Mg on the Co site at the Σ11 (113)[1-10] symmetric tilt grain boundary in fluorite CoSi2, substituting for Co 3.6 Å from the boundary plane, one solute atom per 0.94 nm² by r2SCAN meta-GGA (remark: not checked against measurements) => segregation energy from its most stable form, off the lattice sites beside an empty Co site, in bulk CoSi2 (negative if bound) -0.60 eV
Ti substituting for Co at the coincidence interface of Si-terminated CoSi2(111) with Ru(0001), one solute atom per 0.86 nm², matched at 7:13 surface cells, rotated by 5.2°, Ru strained by 2% and 2% by r2SCAN meta-GGA (remark: not checked against measurements; an idealized interface, with no sites tried inside the Ru) => segregation energy from its most stable form, off the lattice sites beside an empty Co site, in bulk CoSi2 (negative if bound) (most stable site) -1.08 eV